First-principles data

compound & space group & case & functional & remark & result \\
\hline
AlGa3Te3Se & Cm & - & rev-vdW-DF2 & - & atomic volume 29.3 Å³ per atom \\
tetragonal Ti$_9$NbZn$_2$ & P4/mmm, #123 & hafnium dopant on a titanium site (HfTi) (site 2 of 4), 1 out of 18 & DFT (PBEsol) & - & density of states N(E) averaged over approximately E$_F$ ± 0.4 eV 1.291 states/eV per atom \\
orthorhombic In$_3$Ga$_3$As$_4$Sb$_2$ & Pmm2, #25 & silicon dopant on an antimony site (SiSb) (next to 4 In), 1 out of 4 & r2SCAN meta-GGA & - & ΔE$_{sub}$ 0.94 eV \\
orthorhombic In$_2$Al$_2$P$_3$As & Fmm2, #42 & - & MGGAC & - & calculated maximum bandgap in the neighbourhood of the Fermi energy 2.053 eV; calculated energy gap between occupied and unoccupied states 2.053 eV \\
Ta2VPd9 & P4/mmm & neutral Pd vacancy (site 3 of 4), 24-atom cell & r2SCAN meta-GGA & not the ground state & density of states N(E) averaged over approximately E$_F$ ± 0.4 eV 0.608 states/eV per atom; spin polarization near E$_F$ 33.60 %; total magnetic moment per cell 6.18 Bohr magnetons; largest local spin magnetic moment μ$_{spin}$ 2.354 Bohr magnetons \\
triclinic NaCuZr$_2$F$_{11}$ & P-1, #2 & neutral vacancy on the fluorine sublattice (VF) (site 5 of 6), 30-atom supercell & r2SCAN meta-GGA & - & average nearest-neighbor outward relaxation at the defect site 0.187 Å; maximum host-atom displacement 0.506 Å \\
cubic Ba$_8$As$_4$SeS & F-43m, #216 & - & r²SCAN+D3(BJ) & doubtful: it includes the strain energy of another functional's geometry & E$_{form}$ -1.53 eV/atom \\
monoclinic TiMoSe$_4$ & Cm, #8 & 2D sheet, N = 3 layers & r²SCAN+D3(BJ) & - & cleavage energy 0.49 J/m^2 \\